According to DFT (PBEsol), Pt2CuZn in Cmmm has a lowest q = 0 optical phonon frequency ν_opt (minus sign if imaginary) of 33.98 cm^-1.
According to PET-OMAD-S (machine-learned potential), LaBi3Mo4N12 in C2 has a formation energy per atom of -0.2 eV per atom.